Computed values

DFT-r2SCAN run on KPa₃P₄ (R3̄m) finished: density = 7.19 g/cm³, energy above competing phases = 30 meV/atom, cohesive energy = 5.43 eV/atom, states at Fermi level = 0.68 per eV per atom
r2SCAN+rVV10 run on Li₃GaO₃ (R3̄) finished: volume = 8.6 Å³/atom
r2SCAN+U+rVV10 run on Ni3Mo4O15 (P-1) finished: shear modulus = 49 GPa, Young's modulus = 129 GPa
GW (G₀W₀@r2SCAN) run on Ti(NO3)4 (P21/c) finished: theoretical band gap = 6.10 eV
the study of doping limits (r2SCAN, against HSE06's band edges) run on CuSi₂N₃ (Cmc2₁) finished: p-type doping limit above the valence-band top = -0.75 eV, n-type doping limit below the conduction-band bottom = 2.63 eV, lower doping limit = -0.75 eV
r2SCAN+rVV10 run on Zn₂InAsSe₂ (Imm2) finished: binding energy of a hydrogen-like donor = 9.6 meV, orbital radius of a hydrogen-like donor = 66.6 Å, static permittivity that screens a point charge = 11.3
DFT-HSE06 run on SrSO4 (P21/c), carriers: electrons finished: electron mass in HSE06, in the lightest direction = 0.48 mₑ, electron mass in HSE06, in the heaviest direction = 0.50 mₑ, assured density-of-states mass of the electrons in HSE06 = 0.48 mₑ, complexity factor of the electrons in HSE06 = 1, assured complexity factor of the electrons in HSE06 = 1, least vertical distance from the electrons' band to the next, near its edge, in HSE06 = 1.17 eV
DFT-r2SCAN run on InAl(BO₃)₂ (R3̄) finished: density = 4.72 g/cm³, energy above competing phases = -7 meV/atom, cohesive energy = 6.17 eV/atom
DFT-r2SCAN run on V₈Fe₂₃CuB₃₂ (Pmm2), nonmagnetic calculation finished: volume = 8.0 Å³/atom
DFT-HSE06 run on CaMoS₄ (C2/m) finished: theoretical least direct gap = 2.00 eV
r2SCAN+rVV10 run on ScSbO4 (P2/c) finished: density-of-states mass of the electrons = 0.47 mₑ, density-of-states mass of the holes = 1.79 mₑ, electrons' least distance to the next band, among the states near their edge = 1.01 eV, electron mass in the lightest direction = 0.45 mₑ, electron mass in the heaviest direction = 0.52 mₑ, distance from the electrons' edge to the other spin's = 0.00 eV
r2SCAN+rVV10 run on CuMg₃AlTe₅(1 0 1̄) surface (P1) finished: surface energy = 0.56 J/m2